{"formula": "(010)-oriented BaSrAuSi₃ surface", "sg": "Fmmm", "xc": "r2SCAN", "work function [eV]": 1.92}
{"formula": "AgGa₅S₈", "sg": "P-4", "xc": "HSE06", "volume [Å³/atom]": 21.7}
{"formula": "(100)-oriented Zr₃GeSi surface", "sg": "Cmmm", "xc": "r2SCAN", "surface energy [J/m2]": 2.16}
{"formula": "Cs₂CoSiO₄", "sg": "Cmc2₁", "xc": "r2SCAN+U, with HSE06's ε∞", "largest coupling of a longitudinal thickness vibration [%]": 0.0, "largest harvesting figure e31,f²/ε [GPa]": 0.1, "largest coupling of a shear thickness vibration [%]": 0.2}